Simulation summary

Q: What does r2SCAN give for a (01$\bar{1}$8) slab of YZr$_3$N$_4$ (R$\bar{3}$m)?
A: The surface energy per unit area is 1.5 J m-2.

Task: estimate the r2SCAN result for a (001) slab of W$_{10}$Ge$_{10}$Si$_9$ (Amm2).
Answer: r2SCAN-calculated hydrogen adsorption energy ΔE_H -0.17 eV, r2SCAN-calculated chlorine adsorption energy ΔE_Cl -0.81 eV and r²SCAN adsorption energy difference ΔE_H* − ΔE_Cl* 0.63 eV

Task: estimate the r2SCAN result for a (010) slab of Ga$_2$AlN$_3$ (Imm2).
Answer: surface energy per unit area 2.0 J m-2

Task: estimate the HSE06 result for Cd2BeTe3 (Cmc21).
Answer: computed minimum direct energy gap 2.31 eV